Calculated properties

manganese bismuth telluride (Mn2BiTe) in No. 187 was studied in r²SCAN, where its ratio of absorption cross-section to particle volume for a small sphere suspended in water at wavelengths of 400 to 700 nm equals 13 μm²/μm³ and its ratio of absorption cross-section to particle volume for a small sphere suspended in water at wavelengths of 700 to 1350 nm equals 2.3 μm²/μm³.

Within r²SCAN, the La-Pt-Sn compound LaPt4Sn2 in No. 140 is found to have a ratio of absorption cross-section to particle volume for a small sphere suspended in water at wavelengths of 400 to 700 nm of 13 μm²/μm³ and a ratio of absorption cross-section to particle volume for a small sphere suspended in water at wavelengths of 700 to 1350 nm of 6.1 μm²/μm³.

Hf2TaInC2 in P63/mmc was studied in r²SCAN, where its ratio of absorption cross-section to particle volume for a small sphere suspended in water at wavelengths of 400 to 700 nm equals 14 μm²/μm³ and its ratio of absorption cross-section to particle volume for a small sphere suspended in water at wavelengths of 700 to 1350 nm equals 4.6 μm²/μm³.

Within r²SCAN, yttrium zinc sulfide (Y5ZnS4) in No. 87 is found to have a ratio of absorption cross-section to particle volume for a small sphere suspended in water at wavelengths of 400 to 700 nm of 31 μm²/μm³ and a ratio of absorption cross-section to particle volume for a small sphere suspended in water at wavelengths of 700 to 1350 nm of 7.0 μm²/μm³.

vanadium diarsenide in No. 12 was studied in r²SCAN, where its ratio of absorption cross-section to particle volume for a small sphere suspended in water at wavelengths of 400 to 700 nm equals 6.7 μm²/μm³ and its ratio of absorption cross-section to particle volume for a small sphere suspended in water at wavelengths of 700 to 1350 nm equals 2.5 μm²/μm³.

yttrium scandium gold silicide (YScAu2Si2) in No. 156 was studied in r²SCAN, where its ratio of absorption cross-section to particle volume for a small sphere suspended in water at wavelengths of 400 to 700 nm equals 13 μm²/μm³ and its ratio of absorption cross-section to particle volume for a small sphere suspended in water at wavelengths of 700 to 1350 nm equals 2.1 μm²/μm³.

strontium manganese fluoride (SrMn4F12) in No. 229 was studied in r2SCAN+U, where its ratio of absorption cross-section to particle volume for a small sphere suspended in water at wavelengths of 400 to 700 nm equals 2.3 μm²/μm³ and its ratio of absorption cross-section to particle volume for a small sphere suspended in water at wavelengths of 700 to 1350 nm equals 42 μm²/μm³.

Within r²SCAN, the V-W-Rh compound V2WRh9 in No. 166 is found to have a ratio of absorption cross-section to particle volume for a small sphere suspended in water at wavelengths of 400 to 700 nm of 5.2 μm²/μm³ and a ratio of absorption cross-section to particle volume for a small sphere suspended in water at wavelengths of 700 to 1350 nm of 2.0 μm²/μm³.

the Ba-Mg-Ir compound BaMg3Ir in No. 221 was studied in r²SCAN, where its ratio of absorption cross-section to particle volume for a small sphere suspended in water at wavelengths of 400 to 700 nm equals 16 μm²/μm³ and its ratio of absorption cross-section to particle volume for a small sphere suspended in water at wavelengths of 700 to 1350 nm equals 14 μm²/μm³.

NiCu4Zn3 in C2/m was studied in r²SCAN, where its ratio of absorption cross-section to particle volume for a small sphere suspended in water at wavelengths of 400 to 700 nm equals 19 μm²/μm³ and its ratio of absorption cross-section to particle volume for a small sphere suspended in water at wavelengths of 700 to 1350 nm equals 3.3 μm²/μm³.

La2Ru2Si2C in No. 12 was studied in r²SCAN, where its ratio of absorption cross-section to particle volume for a small sphere suspended in water at wavelengths of 400 to 700 nm equals 13 μm²/μm³ and its ratio of absorption cross-section to particle volume for a small sphere suspended in water at wavelengths of 700 to 1350 nm equals 5.8 μm²/μm³.

Within r²SCAN, the Zn-Ga compound Zn15Ga in No. 187 is found to have a ratio of absorption cross-section to particle volume for a small sphere suspended in water at wavelengths of 400 to 700 nm of 4.5 μm²/μm³ and a ratio of absorption cross-section to particle volume for a small sphere suspended in water at wavelengths of 700 to 1350 nm of 3.3 μm²/μm³.

Within r²SCAN, lanthanum iridium arsenide (LaIr2As2) in No. 129 is found to have a ratio of absorption cross-section to particle volume for a small sphere suspended in water at wavelengths of 400 to 700 nm of 14 μm²/μm³ and a ratio of absorption cross-section to particle volume for a small sphere suspended in water at wavelengths of 700 to 1350 nm of 6.1 μm²/μm³.

the Ca-Ag compound Ca6Ag5 in No. 71 was studied in r²SCAN, where its ratio of absorption cross-section to particle volume for a small sphere suspended in water at wavelengths of 400 to 700 nm equals 57 μm²/μm³ and its ratio of absorption cross-section to particle volume for a small sphere suspended in water at wavelengths of 700 to 1350 nm equals 5.2 μm²/μm³.

Within r²SCAN, calcium copper gold nitride (Ca4CuAuN2) in No. 38 is found to have a ratio of absorption cross-section to particle volume for a small sphere suspended in water at wavelengths of 400 to 700 nm of 23 μm²/μm³ and a ratio of absorption cross-section to particle volume for a small sphere suspended in water at wavelengths of 700 to 1350 nm of 6.5 μm²/μm³.

Within r²SCAN, the Yb-Pb compound Yb2Pb in No. 194 is found to have a ratio of absorption cross-section to particle volume for a small sphere suspended in water at wavelengths of 400 to 700 nm of 15 μm²/μm³ and a ratio of absorption cross-section to particle volume for a small sphere suspended in water at wavelengths of 700 to 1350 nm of 5.2 μm²/μm³.

Within r²SCAN, TaRh2Au in Pmmn is found to have a ratio of absorption cross-section to particle volume for a small sphere suspended in water at wavelengths of 400 to 700 nm of 9.3 μm²/μm³ and a ratio of absorption cross-section to particle volume for a small sphere suspended in water at wavelengths of 700 to 1350 nm of 3.9 μm²/μm³.

Within r²SCAN, SbAs3 in No. 59 is found to have a ratio of absorption cross-section to particle volume for a small sphere suspended in water at wavelengths of 400 to 700 nm of 6.6 μm²/μm³ and a ratio of absorption cross-section to particle volume for a small sphere suspended in water at wavelengths of 700 to 1350 nm of 2.4 μm²/μm³.

the Ba-Mg-Al compound BaMg3Al in No. 11 was studied in r²SCAN, where its ratio of absorption cross-section to particle volume for a small sphere suspended in water at wavelengths of 400 to 700 nm equals 14 μm²/μm³ and its ratio of absorption cross-section to particle volume for a small sphere suspended in water at wavelengths of 700 to 1350 nm equals 4.9 μm²/μm³.

the La-Ir-Ga compound La2Ir3Ga in No. 166 was studied in r²SCAN, where its ratio of absorption cross-section to particle volume for a small sphere suspended in water at wavelengths of 400 to 700 nm equals 12 μm²/μm³ and its ratio of absorption cross-section to particle volume for a small sphere suspended in water at wavelengths of 700 to 1350 nm equals 4.1 μm²/μm³.

Within r²SCAN, the Sc-Mg-Ag compound Sc2Mg3Ag4 in No. 164 is found to have a ratio of absorption cross-section to particle volume for a small sphere suspended in water at wavelengths of 400 to 700 nm of 26 μm²/μm³ and a ratio of absorption cross-section to particle volume for a small sphere suspended in water at wavelengths of 700 to 1350 nm of 5.5 μm²/μm³.

CaRh2Al10 in Cmcm was studied in r²SCAN, where its ratio of absorption cross-section to particle volume for a small sphere suspended in water at wavelengths of 400 to 700 nm equals 9.8 μm²/μm³ and its ratio of absorption cross-section to particle volume for a small sphere suspended in water at wavelengths of 700 to 1350 nm equals 3.2 μm²/μm³.

Within r²SCAN, yttrium zinc nitride (Y4ZnN3) in No. 194 is found to have a ratio of absorption cross-section to particle volume for a small sphere suspended in water at wavelengths of 400 to 700 nm of 20 μm²/μm³ and a ratio of absorption cross-section to particle volume for a small sphere suspended in water at wavelengths of 700 to 1350 nm of 15 μm²/μm³.

Within r²SCAN, the Sr-Zn-Sn compound Sr2Zn5Sn3 in No. 72 is found to have a ratio of absorption cross-section to particle volume for a small sphere suspended in water at wavelengths of 400 to 700 nm of 12 μm²/μm³ and a ratio of absorption cross-section to particle volume for a small sphere suspended in water at wavelengths of 700 to 1350 nm of 5.6 μm²/μm³.

Within r²SCAN, La2YRu in Cmcm is found to have a ratio of absorption cross-section to particle volume for a small sphere suspended in water at wavelengths of 400 to 700 nm of 14 μm²/μm³ and a ratio of absorption cross-section to particle volume for a small sphere suspended in water at wavelengths of 700 to 1350 nm of 5.1 μm²/μm³.

calcium titanium iridium silicide (CaTiIr2Si) in No. 119 was studied in r²SCAN, where its ratio of absorption cross-section to particle volume for a small sphere suspended in water at wavelengths of 400 to 700 nm equals 12 μm²/μm³ and its ratio of absorption cross-section to particle volume for a small sphere suspended in water at wavelengths of 700 to 1350 nm equals 6.8 μm²/μm³.

Within r²SCAN, the Y-Rh-In compound Y3Rh2In3 in No. 189 is found to have a ratio of absorption cross-section to particle volume for a small sphere suspended in water at wavelengths of 400 to 700 nm of 20 μm²/μm³ and a ratio of absorption cross-section to particle volume for a small sphere suspended in water at wavelengths of 700 to 1350 nm of 4.9 μm²/μm³.

Within r²SCAN, scandium platinum copper silicide (Sc2Pt3CuSi4) in No. 115 is found to have a ratio of absorption cross-section to particle volume for a small sphere suspended in water at wavelengths of 400 to 700 nm of 17 μm²/μm³ and a ratio of absorption cross-section to particle volume for a small sphere suspended in water at wavelengths of 700 to 1350 nm of 7.4 μm²/μm³.

the Ti-Ag-Al compound TiAgAl2 in No. 123 was studied in r²SCAN, where its ratio of absorption cross-section to particle volume for a small sphere suspended in water at wavelengths of 400 to 700 nm equals 12 μm²/μm³ and its ratio of absorption cross-section to particle volume for a small sphere suspended in water at wavelengths of 700 to 1350 nm equals 4.8 μm²/μm³.

Within r²SCAN, scandium magnesium oxide (Sc3MgO) in No. 8 is found to have a ratio of absorption cross-section to particle volume for a small sphere suspended in water at wavelengths of 400 to 700 nm of 25 μm²/μm³ and a ratio of absorption cross-section to particle volume for a small sphere suspended in water at wavelengths of 700 to 1350 nm of 6.0 μm²/μm³.

Ca8Pd3Pt2 in Cmmm was studied in r²SCAN, where its ratio of absorption cross-section to particle volume for a small sphere suspended in water at wavelengths of 400 to 700 nm equals 39 μm²/μm³ and its ratio of absorption cross-section to particle volume for a small sphere suspended in water at wavelengths of 700 to 1350 nm equals 4.9 μm²/μm³.

the Y-Ga-Al compound Y3Ga4Al4 in No. 71 was studied in r²SCAN, where its ratio of absorption cross-section to particle volume for a small sphere suspended in water at wavelengths of 400 to 700 nm equals 11 μm²/μm³ and its ratio of absorption cross-section to particle volume for a small sphere suspended in water at wavelengths of 700 to 1350 nm equals 4.9 μm²/μm³.